DFT results

At the r2SCAN+rVV10 level, the reaction AlEt3 → AlEt2* + Et* (AlEt3 = triethylaluminium) at a full inhibitor layer of aniline (bound by aniline → C6H6N* + ½ H2; 2.6 per nm²), less one molecule per cell, on bare molybdenum(110) (1.54 nm² periodic slab model) (remark: an unconfirmed saddle) shows a Bader net atomic charge of the reacting Mo at the saddle point of 0.23 e, a Bader net atomic charge of the reacting Al at the saddle point of 1.61 e and a Bader net atomic charge of the reacting C at the saddle point of -0.41 e.